Simulation summary

1. SiHI2 adsorbed on Co/Si-terminated CoSi(100): r2SCAN+rVV10//rev-vdW-DF2 (remark: the same calculation in rev-vdW-DF2 missed its lab check; the slab's lower magnetic state isn't used) formation energy (against HI(g), SiH4(g) and H2(g)) -4.13 eV
2. hydrogenated amorphous carbon with 36 atomic percent hydrogen (simulated as C$_{96}$H$_{54}$), one H2O molecule: r2SCAN on r2SCAN+rVV10 geometries (remark: not checked against measurements; the glass is a bond-switching model; for the intact gas, which may also react with the glass) barrier to permeation (highest point of the easiest path through the glass, relative to the free gas, median over 5 cells) 1.18 eV, barrier to diffusion (highest point of the easiest path through the glass, relative to the lowest site, median over 5 cells) 1.40 eV
3. the gas-phase dissociative ionization e⁻ + GeMe(SiH3) → GeMe⁺ + SiH3 + 2 e⁻: CCSD(T)//ωB97X-D3(BJ) (remark: not checked against measurements) thermochemical threshold energy at 0 K 9.40 eV
4. gas-phase dissociation ZrCp(NMe2)2 → Zr(NMe2)2 + Cp: ωB97M-V//ωB97X-D3(BJ) (remark: not checked against measurements; a ground state's spin is unsure; spin-contaminated) bond dissociation energy at 0 K 4.50 eV
5. gaseous Hf(tBu)4: PBE0-D3(BJ) Hf-C distance (centre to ligand) 2.237 Å, intrinsic atomic orbital charge on the central Hf 1.42 e, Bader charge on the central Hf 2.21 e
6. β-ZrF$_{4}$ (100) surface, reaction Zr* + 4 F* + Hdmae(g) → Zr vacancy + ZrF3(dmae)(g) + HF(g) (dmae = 2-dimethylaminoethoxide) at a top Zr atom (originally bonded to 6 F), 1.54 nm² supercell: r2SCAN+rVV10 (remark: this method missed its lab check on which materials etch) overall reaction energy per atom removed 3.16 eV
7. vacuum-separated Hf$_{0.5}$Zr$_{0.5}$O$_{2}$ (001) slab containing 8 cation planes and constructed from the tetragonal structure (space group P42/nmc), indexed on a 3.6 × 3.6 × 5.2 Å cell, Hf and Zr in alternate planes, in-plane lattice relaxed, with areas as cut, bare: r2SCAN+rVV10 (remark: not checked against measurements; the film left that phase as it relaxed, and what it became depends on the search; the k-mesh can miss a band edge) ionisation energy (mean of both faces) 8.32 eV, electron affinity (mean of both faces) 3.92 eV, calculated band gap (counting any surface states) 4.41 eV
8. initially bare Ni(111), after adsorbing 6.4 S per nm², 0.62 nm² cell: r2SCAN+rVV10 (remark: its electronic state is in doubt) mean Bader charge (added S bonded to 3 Ni, in an fcc hollow) -0.47 e, mean S-Ni bond length (added S bonded to 3 Ni, in an fcc hollow) 2.142 Å
9. wurtzite AlN [P63mc], Ga on Al's site, with the pure elements as reservoirs: HSE06 (remark: not checked against measurements) formation energy with Fermi level in mid gap 1.93 eV, most stable charge with Fermi level in mid gap 0.00 e, formation energy with Fermi level at valence band top (charge 0) 1.93 eV
10. amorphous Si$_{3}$N$_{4}$ with 4.3 NH$_{2}$ and 4.3 NH per 100 Å² of surface, reaction [C2H3O2]* + Mo(cht)(CO)3 → [C2H3O2]Mo(cht)(CO)2* + CO (Mo(cht)(CO)3 = tricarbonyl(cycloheptatriene)molybdenum) at a full inhibitor layer of acetic acid (bound by AcOH + NH2* → C2H3O2* + NH3; 4.3 per nm²), less one molecule per cell,, cell footprint 1.16 nm², gas pressure set to 10 Pa: transition-state theory on optB88-vdW//r2SCAN+rVV10 (remark: not checked against measurements; an unconfirmed saddle; its edge-sharing tetrahedra may be unusually reactive; one patch of a glass that a learned potential made; the slab has a lower form; with estimated vibrations) Arrhenius activation energy of the reaction from the adsorbed state (250 °C) 1.57 eV, log10 of the rate constant of the reaction from the adsorbed state in s⁻¹ (250 °C) -2.4, log10 of the reverse rate constant in s⁻¹ (250 °C) 6.1, log10 of the reaction probability per collision (250 °C) -11.3
11. glassy Ga$_{2}$O$_{3}$, O atom (bonded to 3 Ga; 2.72 Å from the defect) at interstitial H (charge +1; as a hydroxyl; nearest metals Ga at 2.4 Å, Ga at 2.6 Å, Ga at 2.6 Å, Ga at 3.1 Å and Ga at 3.4 Å): HSE06 on r2SCAN geometries (remark: such values missed their lab check; a learned potential made the glass; includes a lasting rearrangement of the glass) quadrupole coupling C_Q of ¹⁷O 5.97 MHz
12. unmodified copper (100), ordered monolayer of the carboxylic acid C3H6O2 (R-COOH → RCOO* + ½ H2, R = ethyl), molecules packed at 3.94 per nm², 1 to a cell: BEEF-vdW on rev-vdW-DF2 geometries (remark: this kind of calculation missed its lab check; such changes were mostly too negative) change in work function on coating -0.89 eV
13. Si–N bond cleavage by F⁻ in the silicon nitride cluster model Si(NH$_{2}$)(OH)$_{2}$-NH$_{2}$ in aqueous solution, plus 3 explicit H2O, etchant conc. 1 M, proceeding associatively: PBE0-D3(BJ)/SMD//B3LYP-D4 (remark: this method missed its lab check; ωB97M-V's Si-N barriers are far below those from measured etch rates) Gibbs energy barrier at 25 °C (largest rise from the reactants or any minimum reached first) 58.7 kJ/mol, log10 of the Eyring rate per bond in s⁻¹ (25 °C, 1 mol/L of etchant) 2.5
14. SnO$_{2}$ (space group P42/mnm) with 3.12% of the Sn atoms replaced by Ta (8.6×10²⁰ cm⁻³), periodic dopants in charge state q = 0, undoped lattice parameters from r2SCAN, w/o SOC: HSE06 on r2SCAN geometries (remark: this method missed its lab check) calculated change in the band gap (undoped host with as many electrons in jellium) -0.086 eV, rise of the absorption edge (undoped host with as many electrons in jellium) 1.238 eV, optical effective mass (undoped host with as many electrons in jellium) 0.354 m_e, unscreened plasma energy (undoped host with as many electrons in jellium) 1.83 eV
15. gaseous Ir(iPr-amd)(CO)2⁺, doublet, cation of: dicarbonyl(N,N'-diisopropylacetamidinato)iridium: ωB97X-D3(BJ) Hirshfeld charge on the Ir atom 0.12 e, Hirshfeld charge on the N,N'-diisopropylacetamidinato ligand 0.67 e, Hirshfeld charge on each carbonyl ligand 0.11 e, Hirshfeld spin population on the Ir atom 0.20, Hirshfeld spin population on the N,N'-diisopropylacetamidinato ligand 0.75, Hirshfeld spin population on each carbonyl ligand 0.02
16. polar Pca2₁ phase of ZrO$_{2}$ with 9.38 cat.% Ba and compensating vacancies on 4.69% of O sites, cell relaxed to zero stress, single Zr$_{29}$Ba$_{3}$O$_{61}$ SQS, lowest-energy polarization inversion path found with no imposed uniformity, 32 f.u.: PBEsol (remark: not checked against measurements; the polar phase is strongly distorted; the saddle is unconfirmed) switching barrier 24.5 meV per formula unit
17. BaPd$_{5}$ [P6/mmm, No. 191], geometry optimized at the r²SCAN level: r2SCAN+SOC + Boltzmann transport with a constant mean free path (remark: the same calculation in r2SCAN missed its lab check; a component's sign depends on the scattering that is assumed) ordinary weak-field Hall coefficient at 295 K (negative if electron-like) (field along a) 0.642 ×10⁻¹⁰ m³/C, ordinary weak-field Hall coefficient at 295 K (negative if electron-like) (field along c) 4.14 ×10⁻¹⁰ m³/C, ordinary weak-field Hall coefficient at 295 K (negative if electron-like) (averaged over directions) 1.81 ×10⁻¹⁰ m³/C
18. a-In–Ga–Zn–O with cation ratio In:Ga:Zn = 1:2:1, O atom (bonded to 2 Ga and 1 Zn; to 1 In, 2 Ga and 1 Zn without the defect; 3.71 Å from the defect) at interstitial H (charge -1; as a hydroxyl; nearest metals Ga at 2.3 Å, Zn at 2.3 Å, In at 2.6 Å, Ga at 2.8 Å and Ga at 3.0 Å): LAK on r2SCAN geometries (remark: such values missed their lab check; a learned potential made the glass; it may ionize in a larger cell; metals trap two of the electrons, and in HSE06 such forms are almost never as stable as charge +1) quadrupole coupling C_Q of ¹⁷O -3.72 MHz
19. dissociative ionization of gas-phase NbOF by electron impact to give NbF⁺ + O + 2e⁻: B2GP-PLYP-D3(BJ)//ωB97X-D3(BJ) (remark: not checked against measurements; an electronic state is unsure) thermochemical threshold energy at 0 K 14.98 eV
20. an isolated pair of neutral Mo and Te atoms, lowest electronic state found, head-on collision, by centre-of-mass energy: scalar-relativistic PBE0 (remark: not checked against measurements) distance of closest approach (at 1 eV) 2.010 Å, distance of closest approach (at 3 eV) 1.924 Å, distance of closest approach (at 10 eV) 1.752 Å, distance of closest approach (at 30 eV) 1.531 Å, distance of closest approach (at 100 eV) 1.235 Å, distance of closest approach (at 300 eV) 0.962 Å
21. subsurface H interstitial in NiSi(111) (Ni/Si termination), axes b < a < c, the most weakly bound atom of an adsorbed layer of 10.4 H atoms/nm² (8 per cell), with the others left on the surface, most stable site up to 2.15 Å deep: rev-vdW-DF2 vibrational frequency of H in the fixed host (lowest of three modes) 675 cm⁻¹, vibrational frequency of H in the fixed host (middle of three modes) 905 cm⁻¹, vibrational frequency of H in the fixed host (highest of three modes) 1357 cm⁻¹
22. interstitial molecular O$_{2}$ in amorphous indium gallium oxide (In:Ga = 1:2), site next to a void, relaxing at q = 0 to triplet O$_{2}$ with no O–metal bonds: DD-PBE0 (remark: a learned potential made the glass; not checked against measurements, and a related check on crystals missed; one site in one model) effective correlation energy U 0.31 eV
23. Sc$_{4}$NCl$_{6}$ [Pbam, No. 55], at the r2SCAN equilibrium geometry, lattice constants ordered c < a < b: HSE06 + Boltzmann transport with a constant mean free path (remark: the same calculation in r2SCAN missed its lab check; so anisotropic that a polycrystal's value can lie far from the mean; numerically unsure, as it hardly conducts in one direction) apparent carrier density from the size of the mean Hall coefficient at 295 K 0.383 ×10²² cm⁻³
24. gas-phase dissociative electron attachment e⁻ + Se(iPr)2 → Se(iPr) + iPr⁻: CCSD(T)//ωB97X-D3(BJ) (remark: not checked against measurements) thermochemical threshold energy at 0 K 2.83 eV
25. dissociative attachment (e + Ca(OH) → OH⁻ + Ca, gas phase): ωB97M-V//ωB97X-D3(BJ) (remark: not checked against measurements) thermochemical threshold energy at 0 K 2.21 eV
26. Ir(111) (clean surface), surface Ir atom (bonded to 9 Ir, and to C of the adsorbate; 0.2 Å above the adsorbate-free surface's top heavy atom; one of 2 alike) beside intact adsorbed aniline, θ = 0.98 nm⁻²: PBEsol ΔSCF on r2SCAN+rVV10 geometries (remark: its lab check passed, but had no case like this) core-level Ir 4f7/2 binding energy (from the Fermi level, calibrated to one measured line) 60.42 eV, core-level Ir 4f7/2 binding-energy shift (relative to the substrate's own line) -0.39 eV
27. a-In–Ga–Zn–O with cation ratio In:Ga:Zn = 2:1:3, Zn atom (bonded to 4 O; 2.46 Å from the defect) at interstitial H (charge -1; as a hydroxyl; nearest metals Zn at 2.3 Å, Zn at 2.4 Å, Zn at 2.5 Å, In at 2.5 Å and Zn at 2.7 Å): r2SCAN (remark: such values missed their lab check; a learned potential made the glass; it may ionize in a larger cell; metals trap two of the electrons, and in HSE06 such forms are almost never as stable as charge +1; includes a lasting rearrangement of the glass) quadrupole coupling C_Q of ⁶⁷Zn 38.6 MHz, field-gradient asymmetry η 0.42
28. N dangling bond (back-bonded to two Si atoms) with added H near the Si$_{2}$N$_{2}$O/Si(001) interface, 4.7 Å from interface 2 on the amorphous Si$_{2}$N$_{2}$O side: r2SCAN (remark: one site in one model; shallow levels aren't counted; a lower structure may be missing) stable charge across the gap of Si 0.00 e
29. indium gallium oxide (amorphous, 1 In per 1 Ga), O atom (bonded to 2 In and 2 Ga; 2.99 Å from the defect) at an O vacancy holding one H (charge +1; as H on metal; the missing O was bonded to 2 In and 2 Ga; nearest metals In at 2.2 Å, Ga at 2.4 Å, Ga at 2.4 Å, In at 2.8 Å and Ga at 3.4 Å): LAK on r2SCAN geometries (remark: such values missed their lab check; a learned potential made the glass) quadrupole coupling C_Q of ¹⁷O 3.56 MHz
30. OH-terminated amorphous HfO$_{2}$ (6.7 OH nm⁻²), reaction O-H* + Hf(MeCp)2Me2 → O-Hf(MeCp)Me2* + MeCpH (Hf(MeCp)2Me2 = dimethylbis(methylcyclopentadienyl)hafnium) at a full inhibitor layer of aniline (bound by aniline + OH* → C6H6N* + H2O; 4.2 per nm²), cell footprint 1.19 nm², gas pressure set to 10 Pa: transition-state theory on rev-vdW-DF2//r2SCAN+rVV10 (remark: not checked against measurements; crowded by its periodic images; from a constrained structure, not a true saddle; one patch of a glass that a learned potential made; with estimated vibrations) log10 of the rate constant of the reaction from the adsorbed state in s⁻¹ (250 °C) -51.2
31. gas-phase DI process e⁻ + CH$_{2}$CN → 2e⁻ + CN⁺ + CH$_{2}$, parent molecule: cyanomethyl radical: r2SCAN-D4//ωB97X-D3(BJ) (remark: not checked against measurements) thermochemical threshold energy at 0 K 19.81 eV
32. an N vacancy near the interface of Si3N4 on Si(001), 0.2 Å into the amorphous Si3N4 from interface 2, at a site bonded to 3 Si: HSE06 (remark: one site in one model) net spin moment (charge state -1) 0.00 μB, shortest distance across the vacancy, Si-Si (charge state -1) 2.44 Å